Q: What does harmonic transition-state theory on r2SCAN+rVV10//rev-vdW-DF2 give for the elementary step *C6H6 → *cyclo[CCHCHCHCHCH] + *H on the Ni(111) facet (remark: the same calculation in rev-vdW-DF2 missed its lab check on barriers)?
A: The log10 of the forward rate constant in s⁻¹ at 200 °C is 2.6, the log10 of the forward rate constant in s⁻¹ at 300 °C is 4.6, the log10 of the forward rate constant in s⁻¹ at 400 °C is 6.0, the base-10 logarithm of the per-site reverse rate constant in s⁻¹ at 300 °C and unit coverages is 9.6 and the common logarithm of the reaction probability per molecule striking the surface from the gas at 300 °C is 0.0.

Q: What does HSE06 on r2SCAN geometries give for an O atom (bonded to 1 Ga and 2 Zn; 3.96 Å from the defect) at an O vacancy holding one H (charge -1; as H on metal; the missing O was bonded to 1 In, 1 Ga and 2 Zn; nearest metals Ga at 2.0 Å, In at 2.1 Å, Zn at 2.3 Å, Zn at 2.4 Å and In at 3.6 Å) in InGaZnO4 in the amorphous state (remark: such values missed their lab check; a learned potential made the glass; it may ionize in a larger cell; metals trap two of the electrons, and in HSE06 such forms are almost never as stable as charge +1)?
A: The NQCC C_Q for ¹⁷O is 5.63 MHz.

Task: estimate the DD-r2SCAN result for a Nb-on-Zr substitution (Nb(Zr)) in monoclinic ZrO2 (P2_1/c, #14) (charge-state-specific ground-state geometry) (remark: not checked against measurements).
Answer: defect relaxation volume in charge state +1 at EF = E_VBM -5.0 Å^3, relaxation volume ΔV_rel of the +1 charge state, Fermi energy at the conduction band edge -4.7 Å^3, dΔE_f/dε for (001) in-plane biaxial strain (positive in tension), q = +1, εF = 0 at the VBM 113 meV/% and strain derivative of the defect formation energy under uniaxial tension along [100], charge state +1, Fermi level at the VBM 66 meV/%

Task: estimate the r2SCAN+rVV10 result for single Na adatom on a free-standing pristine GaS monolayer (at the top of the penetration barrier).
Answer: structural deformation energy of the sheet 3.43 eV

Q: What does RPBE give for a 3-atom Rh cluster on bare RuO2(110) (lowest form found, unreacted with the surface) (remark: the same calculation in r2SCAN+rVV10 missed its lab check; the slab's magnetism may be an artefact; its magnetic state differs between methods)?
A: The Eb/n relative to isolated adatoms (positive = attractive) is 0.79 eV, the binding energy of one atom to the rest of the adsorbed cluster, relative to an isolated adatom (positive if bound) is 1.47 eV, the energy per metal atom referenced to the bulk phase of the metal is 1.67 eV and the average binding energy per atom of the supported cluster, free-atom reference (positive = bound) is 3.32 eV.

Q: What does r2SCAN+rVV10 on r2SCAN geometries give for Zn interstitial in a-LaAlO3 (+1 charge state, Fermi level at the middle of the gap, averaged over supercells using the most stable site in each) (remark: not checked against measurements; a learned potential made the glass)?
A: The insertion energy relative to bulk Zn is 0.88 eV and the solution energy (atomic Zn reference) is -0.81 eV.

Task: estimate the CCSD(T)//ωB97X-D3(BJ) result for the dissociative attachment process e + IrHCl3 → H⁻ + IrCl3 in the gas phase (remark: not checked against measurements).
Answer: thermochemical threshold at 0 K 1.93 eV

Task: estimate the HSE06 result for O_i in a-In-Ga-Zn-O (In:Ga:Zn = 5:1:6) (at a site where it rests at charge 0 as a peroxide ion, with O bonded to In at 2.17 Å, Zn at 2.21 Å, In at 2.55 Å, and O bonded to In at 2.13 Å, In at 2.38 Å, In at 2.41 Å, Fermi level at the conduction band minimum, against ½O2) (remark: a learned potential made the glass; not checked against measurements, and a related check on crystals missed; one site in one model).
Answer: ΔEf (charge 0) 0.53 eV and ΔEf (charge -2) -0.48 eV

Q: What does RPBE//rev-vdW-DF2 give for cyclo[C(CC)CHCHC(CH)CHCH] adsorbed on Ru(0001) (remark: the same calculation in rev-vdW-DF2 missed its lab check)?
A: The formation energy relative to CH4(g) and H2(g) is 11.96 eV.

Q: What does PBEsol + Boltzmann transport with a constant mean free path give for Re2C (P63/mmc) (r2SCAN structure) (remark: the same calculation in r2SCAN missed its lab check; so anisotropic that a polycrystal's value can lie far from the mean)?
A: The ordinary low-field Hall coefficient RH for B ∥ a at 295 K (negative for electrons) is 0.631 ×10⁻¹⁰ m³/C, the weak-field ordinary Hall constant at 295 K for a c-axis field (positive if hole-like) is -2.12 ×10⁻¹⁰ m³/C and the low-field ordinary Hall constant at 295 K, averaged over field directions (positive if hole-like) is -0.285 ×10⁻¹⁰ m³/C.

Task: estimate the PBE0-D3(BJ)//ωB97X-D3(BJ) result for the reactant complex of the gas-phase oxidative addition RhCp + SiH2Cl2 → Rh(SiH2Cl)CpCl (triplet electronic state) (remark: not checked against measurements).
Answer: H(298 K) − ΣH(free reactants, 298 K) -141.6 kJ mol⁻¹

Q: What does r2SCAN on r2SCAN+rVV10 geometries give for one He atom in ZrSiO4 in the amorphous state (at the bottleneck of one simulation cell, within a ring of 3 Zr, 2 Si and 5 O, centered 1.99 Å from the nearest atom of the unperturbed glass, shortest contact He···O 2.15 Å) (remark: the same calculation in r2SCAN+rVV10 missed its lab check on average over such films; a learned potential made the glass)?
A: The Ea for permeation (highest transition state on the easiest route through the glass vs. the free gas) is 0.71 eV and the Ea for diffusion (highest transition state on the easiest route through the glass vs. the most stable site) is 0.70 eV.

Q: What does rev-vdW-DF2 give for the reaction Rh(CO)3* → Rh(CO)2* + CO* on Rh(111) (remark: this method missed its lab check)?
A: The Ea from the adsorbed reactant is 0.25 eV.

Q: What does r2SCAN on HSE06 geometries give for the N–Si complex (N(O)–Si(In)) in c-In2O3 (charge +1, spin 1/2, on the In site with 6 O at a mean 2.19 Å, about C1 symmetry, nucleus: In with 1 N at 2.12 Å and 4 O at 2.17 to 2.22 Å, 2.12 Å from the atom with the most spin) (remark: this charge is never the stable one; the isotropic part lacks core polarization)?
A: The ¹¹⁵In isotropic hyperfine constant is -266 MHz and the axial component of the ¹¹⁵In hyperfine tensor, (A∥ − a_iso)/2 is -3.97 MHz.

Q: What does scalar-relativistic MP2 give for a neutral Be atom interacting with a neutral Ti atom in vacuum (lowest state found, impact parameter b = 0, vs. Ecm) (remark: not checked against measurements)?
A: The closest-approach distance at 1000 eV is 0.2834 angstrom and the closest-approach distance at 3000 eV is 0.1628 angstrom.

Q: What does transition-state theory on r2SCAN+rVV10 give for the reaction Hf(NMe2)4 → C8H23HfN4* + H* (by C-H scission; Hf(NMe2)4 = tetrakis(dimethylamido)hafnium) at a full inhibitor layer of bis(dimethylamino)dimethylsilane (bound by SiMe2(NMe2)2 → SiC4H12N* + C2H6N*; 1.3 per nm²) on bare C54-phase TiSi2(001) (lateral cell area 1.57 nm², under 10 Pa of gas) (remark: not checked against measurements; a product has no bond to the surface, and might desorb; the slab has a lower form; with estimated vibrations)?
A: The lg(k_rev/s⁻¹), T = 250 °C is 10.0.